DFT results

crystal, symmetry, system, theory, result
trigonal TiV₂Si₂C₅, P3m1, on the lattice of W2TiSi2C5, MS1, density of states within about 0.2 eV of the Fermi level 0.240 states/eV per atom; spin polarisation near the Fermi level 35.70 %; largest spin moment on one atom 0.710 μB
tetragonal NbW₅, P4/mmm, -, rMS-RPBEl, density of states within about 0.2 eV of the Fermi level 0.413 states/eV per atom